First-principles data

formula	space group	method	remark	total magnetic moment per atom [Bohr magnetons per atom]	measured
Mg₂SiO₄	I-42d	r²SCAN	-	0.0	-
Sr₃ScTiO₆ (strontium scandium titanium oxide)	R-3c	r2SCANh	-	0.0	-
Al₂CO	Pmc2₁	SCAN	-	0.0	-
O₂Al₂F₈	C2	r2SCAN+rVV10	-	0.0	-
Zn3BN3	P63/m	r²SCAN	-	0.0	-
Ru₃O₄ (ruthenium oxide)	P-1	r²SCAN	-	0.0	-
Zr₃TiN₅ (zirconium titanium nitride)	Cmcm	r²SCAN	-	0.0	-
Cu₆B₁₂O₂₅	C2	r2SCANh	the magnetic order is undecided	0.0	-
Y₃NiO₆ (yttrium nickel oxide)	P-1	r2SCAN+U	-	0.0	-
CuSn₂Bi₃ intermetallic	P-3	r2SCAN+rVV10	-	0.0	-
Sc2GeS5	C2/c	r2SCAN+rVV10	-	0.0	-
Fe₂NbSn intermetallic	Fm-3m	GGA-PBEsol	-	0.0	-
RbAgNO₃F	P-6m2	r²SCAN	-	0.0	-
WMo3O8	C2/m	r2SCAN+U	-	0.7	-
ZnCrN2	Pna21	r²SCAN	-	0.5	-
FeVO₄ (iron vanadium oxide)	Cc	r2SCAN+U	-	0.0	-
SrY₂F₈ (strontium yttrium fluoride)	C2/m	r2SCAN+rVV10	-	0.0	-
AuTaWTe5	P-1	r2SCAN+rVV10	-	0.0	-
La₄MgTi₃O₁₂ (lanthanum magnesium titanium oxide)	P-1	r2SCAN+U	the magnetic order is undecided	0.1	-
Fe₃Al intermetallic	Pm-3n	r²SCAN	-	1.8	Fe3Al (Fm-3m): saturation moment per atom = 1.3 μB
Co3Se4	C2/m	r²SCAN	-	0.0	-
Cs6MgGe6Si2	Pbca	HSE	-	0.0	-
Sr₂SbI	R-3m	r²SCAN	-	0.0	-
Ca3RhBi3	Pnma	r²SCAN	-	0.0	-